formula & case & theory & remark & ¹⁷O QCC (C_Q) [MHz] \\
\hline
amorphous phase of InGaZnO$_{4}$ (270 K/ps quench) & O atom (bonded to 1 Ga and 2 Zn; 2.77 Å from the defect) at an O vacancy (charge +2; the missing O was bonded to 1 In, 1 Ga and 1 Zn; nearest metals Zn at 2.0 Å, In at 2.3 Å, Ga at 2.5 Å, Zn at 3.1 Å and In at 3.3 Å) & LAK on r2SCAN geometries & such values missed their lab check; a learned potential made the glass & 4.33 \\